With transition-state theory on rev-vdW-DF2//r2SCAN+rVV10, we obtain for (1,3-cyclohexadiene)(p-cymene)ruthenium adsorbed on a full inhibitor layer of aniline (bound by aniline → C6H6N* + ½ H2; 1.9 per nm²) on clean (0001) surface of ruthenium (cell footprint 1.57 nm², gas pressure set to 10 Pa) (remark: not checked against measurements; with estimated vibrations) a log10(θ) at adsorption-desorption equilibrium for the intact molecule, 250 °C, reactions ignored of -6.3.
With transition-state theory on HSE06-D3(BJ)//r2SCAN+rVV10, we obtain for TiBr4 adsorbed on a-SiO₂ (4.1 OH/nm²) (cell footprint 1.45 nm², gas pressure set to 10 Pa) (remark: not checked against measurements; one patch of a glass that a learned potential made; the reference surface relaxed to a lower form; the slab has a lower form) a log10(θ) at adsorption-desorption equilibrium for the intact molecule, 250 °C, reactions ignored of -5.9.
Calculations on HfCl4 adsorbed on a full inhibitor layer of diethyl sulfide (bound by Et2S → C2H5S* + C2H5*; 2.7 per nm²) on clean (110) surface of tungsten (cell footprint 1.48 nm², gas pressure set to 10 Pa) with transition-state theory on rev-vdW-DF2//r2SCAN+rVV10 (remark: not checked against measurements; with estimated vibrations) yield a log10(θ) at adsorption-desorption equilibrium for the intact molecule, 250 °C, reactions ignored of -9.2.
Calculations on MoO2Cl2 adsorbed on a full inhibitor layer of 1,3-diisopropylimidazol-2-ylidene (bound by IiPr → IiPr*; 0.9 per nm²) on a-Al₂O₃ (7.2 OH/nm²) (cell footprint 1.11 nm², gas pressure set to 10 Pa) with transition-state theory on optB88-vdW//r2SCAN+rVV10 (remark: not checked against measurements; one patch of a glass that a learned potential made; the slab has a lower form; with estimated vibrations) yield a log10(θ) at adsorption-desorption equilibrium for the intact molecule, 400 °C, reactions ignored of -0.2.